{"compound": "HgNiBr4", "space_group": "R-3m", "method": "r2SCAN+rVV10", "remark": "the magnetic order is undecided", "magnetization M [μB per atom]": 0.33}
{"compound": "Tl2Pd3Se4", "space_group": "Fmmm", "method": "r2SCAN+rVV10", "magnetization M [μB per atom]": 0.00}
{"compound": "BaCuSi", "space_group": "P63/mmc", "method": "r2SCAN+rVV10", "magnetization M [μB per atom]": 0.00}
{"compound": "Ga2Al4O9", "space_group": "P-3c1", "method": "r2SCAN", "magnetization M [μB per atom]": 0.00}
{"compound": "Rb2Be2O3", "space_group": "Immm", "method": "r2SCAN+rVV10", "magnetization M [μB per atom]": 0.00}
{"compound": "ZnGa2TiN4", "space_group": "Pc", "method": "r2SCAN", "magnetization M [μB per atom]": 0.00}
{"compound": "RbLiSn2O3", "space_group": "R-3c", "method": "r2SCAN+rVV10", "magnetization M [μB per atom]": 0.00}
{"compound": "Sr6HgIn4", "space_group": "P4/mmm", "method": "PBE", "magnetization M [μB per atom]": 0.00}
{"compound": "HfOBr2", "space_group": "Imm2", "method": "r2SCAN+rVV10", "magnetization M [μB per atom]": 0.00}
{"compound": "TbCuS2", "space_group": "P2_1/c", "method": "r2SCAN", "remark": "4f moments left out", "magnetization M [μB per atom]": 0.00}
{"compound": "Mg3In", "space_group": "Cmmm", "method": "r2SCAN", "magnetization M [μB per atom]": 0.00}
{"compound": "OsB2", "space_group": "P63/mmc", "method": "PBEsol", "magnetization M [μB per atom]": 0.00}
{"compound": "MoH", "space_group": "P4_2/mmc", "method": "r2SCAN", "magnetization M [μB per atom]": 0.00}
{"compound": "Ac2O2Te", "space_group": "Amm2", "method": "r2SCAN+rVV10", "magnetization M [μB per atom]": 0.00}
{"compound": "TiO(OH)2", "space_group": "Pbam", "method": "r2SCAN", "magnetization M [μB per atom]": 0.00}
{"compound": "NaHfSe2", "space_group": "R-3m", "method": "r2SCAN+rVV10", "magnetization M [μB per atom]": 0.00}